DFT results

1. H at an interstitial site in amorphous In-Ta oxide (In:Ta = 5:1 at. ratio), Fermi energy at EC, chemical potential set by ½H2: HSE06 (remark: a learned potential made the glass; not checked against measurements; single trapped electrons weren't searched, and may be lower in hybrids; some of its traps are shallow in r2SCAN, and may ionise in a larger cell) standard deviation over sites of the formation energy (charge -1) 0.51 eV
2. O-vacancy defect in an a-In-Zn-O film composition of In:Zn = 2:1 (atomic), Fermi energy at EC, chemical potential set by ½O2: HSE06 (remark: a learned potential made the glass; not checked against measurements) standard deviation over sites of the formation energy (charge +2) 0.43 eV
3. interstitial H in amorphous SnO2, Fermi level at the conduction band minimum, against ½H2: HSE06 (remark: a learned potential made the glass; not checked against measurements; some of its traps are shallow in r2SCAN, and may ionise in a larger cell) standard deviation over sites of the formation energy (charge -1) 0.44 eV
4. interstitial O in amorphous In-Ga-Zn oxide (In:Ga:Zn = 2:1:1), Fermi level at the conduction band minimum, against ½O2: DD-PBE0 (remark: a learned potential made the glass; not checked against measurements, and a related check on crystals missed) standard deviation over sites of the formation energy (charge -2) 0.34 eV